DFT results

DFT (r2SCAN) predicts that InOsO4 (space group P2_1/c, no. 14) has a maximum altermagnetic spin splitting of 0.44 eV, an average AM spin splitting of 0.066 eV and an energy by which the lowest altermagnetic ordering is favored over its best non-AM competitor of 1.7 meV per magnetic atom.
DFT (r2SCAN) gives Mn2OICl (space group I4mm, no. 107) a maximum altermagnetic spin splitting of 1.40 eV, an average AM spin splitting of 0.543 eV and an energy by which the lowest altermagnetic ordering is favored over its best non-AM competitor of 0.0 meV per magnetic atom.
r2SCAN+rVV10 gives CsCrBr2Cl (space group Pbcn) a maximum altermagnetic spin splitting of 0.01 eV, an average AM spin splitting of 0.002 eV and an energy by which the lowest altermagnetic ordering is favored over its best non-AM competitor of 0.7 meV per magnetic atom.
DFT (r2SCAN) gives CuCo(TeO3)2 (space group P2_1/c, no. 14) a maximum altermagnetic spin splitting of 0.18 eV, an average AM spin splitting of 0.022 eV and an energy by which the lowest altermagnetic ordering is favored over its best non-AM competitor of 1.6 meV per magnetic atom.
DFT (r2SCAN) predicts that AgCuMnTe2 (space group Cc, no. 9) has a maximum altermagnetic spin splitting of 0.39 eV, an average AM spin splitting of 0.066 eV and an energy by which the lowest altermagnetic ordering is favored over its best non-AM competitor of 19.9 meV per magnetic atom.
r2SCAN+rVV10 gives CsCrBrCl2 (space group Cc, no. 9) a maximum altermagnetic spin splitting of 0.18 eV, an average AM spin splitting of 0.045 eV and an energy by which the lowest altermagnetic ordering is favored over its best non-AM competitor of 22.9 meV per magnetic atom.
DFT (r2SCAN) predicts that Sr2CuO2F2 (space group Cmce, no. 64) has a maximum altermagnetic spin splitting of 0.01 eV, an average AM spin splitting of 0.001 eV and an energy by which the lowest altermagnetic ordering is favored over its best non-AM competitor of 0.0 meV per magnetic atom.
DFT (r2SCAN) gives Ba4Cu3FeO8 (space group P4_2/mmc, no. 131) a maximum altermagnetic spin splitting of 0.31 eV, an average AM spin splitting of 0.038 eV and an energy by which the lowest altermagnetic ordering is favored over its best non-AM competitor of 72.1 meV per magnetic atom.
r2SCAN+rVV10 gives Na4Fe2BeAs4 (space group I-42m, no. 121) a maximum altermagnetic spin splitting of 0.92 eV, an average AM spin splitting of 0.148 eV and an energy by which the lowest altermagnetic ordering is favored over its best non-AM competitor of 7.5 meV per magnetic atom.
r2SCAN+rVV10 predicts that CuCoBr4 (space group P-42c, no. 112) has a maximum altermagnetic spin splitting of 0.39 eV, an average AM spin splitting of 0.051 eV and an energy by which the lowest altermagnetic ordering is favored over its best non-AM competitor of 1.1 meV per magnetic atom.
r2SCAN+rVV10 gives CdMnTe2 (space group I-42d, no. 122) a maximum altermagnetic spin splitting of 0.16 eV and an energy by which the lowest altermagnetic ordering is favored over its best non-AM competitor of 12.1 meV per magnetic atom.
r2SCAN+rVV10 predicts that CuFeO(OH)2F (space group Cc, no. 9) has a maximum altermagnetic spin splitting of 0.31 eV, an average AM spin splitting of 0.043 eV and an energy by which the lowest altermagnetic ordering is favored over its best non-AM competitor of 55.1 meV per magnetic atom.
DFT (r2SCAN) gives BaCoS2 (space group I-42d, no. 122) a maximum altermagnetic spin splitting of 0.06 eV and an energy by which the lowest altermagnetic ordering is favored over its best non-AM competitor of 21.2 meV per magnetic atom.
r2SCAN+U gives Co2O(AsO4) (space group C2/c, no. 15) a maximum altermagnetic spin splitting of 0.32 eV, an average AM spin splitting of 0.063 eV and an energy by which the lowest altermagnetic ordering is favored over its best non-AM competitor of 68.8 meV per magnetic atom.
DFT (r2SCAN) predicts that Cu2PdF6 (space group P21/c) has a maximum altermagnetic spin splitting of 0.21 eV, an average AM spin splitting of 0.045 eV and an energy by which the lowest altermagnetic ordering is favored over its best non-AM competitor of 0.0 meV per magnetic atom.
r2SCAN+U predicts that CrVBr4 (space group C2/c, no. 15) has a maximum altermagnetic spin splitting of 0.16 eV, an average AM spin splitting of 0.032 eV and an energy by which the lowest altermagnetic ordering is favored over its best non-AM competitor of 6.7 meV per magnetic atom.
r2SCAN+U predicts that Mn2CrCl6 (space group P4_2/mnm, no. 136) has a maximum altermagnetic spin splitting of 0.36 eV, an average AM spin splitting of 0.131 eV and an energy by which the lowest altermagnetic ordering is favored over its best non-AM competitor of 8.4 meV per magnetic atom.
r2SCAN+U predicts that FeRuO4 (space group I41md) has a maximum altermagnetic spin splitting of 0.62 eV, an average AM spin splitting of 0.134 eV and an energy by which the lowest altermagnetic ordering is favored over its best non-AM competitor of 41.4 meV per magnetic atom.
r2SCAN+U predicts that NaCaCr2O6 (space group Pc, no. 7) has a maximum altermagnetic spin splitting of 0.07 eV, an average AM spin splitting of 0.008 eV and an energy by which the lowest altermagnetic ordering is favored over its best non-AM competitor of -0.3 meV per magnetic atom.
r2SCAN+U+rVV10 predicts that CoBr2 (space group Pnnm) has a maximum altermagnetic spin splitting of 0.35 eV, an average AM spin splitting of 0.055 eV and an energy by which the lowest altermagnetic ordering is favored over its best non-AM competitor of 12.2 meV per magnetic atom.
r2SCAN+U predicts that epsilon-iron(III) oxyhydroxide has a maximum altermagnetic spin splitting of 0.43 eV, an average AM spin splitting of 0.089 eV and an energy by which the lowest altermagnetic ordering is favored over its best non-AM competitor of 43.9 meV per magnetic atom.
r2SCAN+U gives MnFe2O3(OH)3 (space group Pmn21) a maximum altermagnetic spin splitting of 0.23 eV, an average AM spin splitting of 0.072 eV and an energy by which the lowest altermagnetic ordering is favored over its best non-AM competitor of 26.5 meV per magnetic atom.
DFT (r2SCAN) gives LiNiFeO4 (space group Imma) a maximum altermagnetic spin splitting of 0.38 eV, an average AM spin splitting of 0.037 eV and an energy by which the lowest altermagnetic ordering is favored over its best non-AM competitor of 65.4 meV per magnetic atom.
DFT (r2SCAN) predicts that chalcopyrite copper iron disulfide has a maximum altermagnetic spin splitting of 0.15 eV and an energy by which the lowest altermagnetic ordering is favored over its best non-AM competitor of 66.5 meV per magnetic atom.
r2SCAN+U gives cobalt(IV) fluoride (space group Fdd2, no. 43) a maximum altermagnetic spin splitting of 0.39 eV, an average AM spin splitting of 0.057 eV and an energy by which the lowest altermagnetic ordering is favored over its best non-AM competitor of 3.1 meV per magnetic atom.
r2SCAN+U gives Ni2FeOF5 (space group P-42_1m, no. 113) a maximum altermagnetic spin splitting of 0.44 eV, an average AM spin splitting of 0.099 eV and an energy by which the lowest altermagnetic ordering is favored over its best non-AM competitor of 1.3 meV per magnetic atom.
DFT (r2SCAN) gives V2OCl2 (space group I4/mmm, no. 139) a maximum altermagnetic spin splitting of 1.43 eV, an average AM spin splitting of 0.523 eV and an energy by which the lowest altermagnetic ordering is favored over its best non-AM competitor of 0.1 meV per magnetic atom.
DFT (r2SCAN) gives TcP2O7 (space group Pa-3, no. 205) a maximum altermagnetic spin splitting of 0.07 eV, an average AM spin splitting of 0.008 eV and an energy by which the lowest altermagnetic ordering is favored over its best non-AM competitor of 0.3 meV per magnetic atom.
r2SCAN+U predicts that perovskite NaCoF3 has a maximum altermagnetic spin splitting of 0.01 eV, an average AM spin splitting of 0.003 eV and an energy by which the lowest altermagnetic ordering is favored over its best non-AM competitor of 11.2 meV per magnetic atom.
r2SCAN+U gives La2Ni2O5 (space group C2/c) a maximum altermagnetic spin splitting of 0.14 eV, an average AM spin splitting of 0.023 eV and an energy by which the lowest altermagnetic ordering is favored over its best non-AM competitor of 9.9 meV per magnetic atom.
r2SCAN+U+rVV10 predicts that AgCoBr3 (space group R3c, no. 161) has a maximum altermagnetic spin splitting of 0.10 eV and an energy by which the lowest altermagnetic ordering is favored over its best non-AM competitor of 11.9 meV per magnetic atom.
r2SCAN+U gives sodium tetrafluoroferrate(III) (space group P2_12_12, no. 18) a maximum altermagnetic spin splitting of 0.14 eV, an average AM spin splitting of 0.026 eV and an energy by which the lowest altermagnetic ordering is favored over its best non-AM competitor of 0.0 meV per magnetic atom.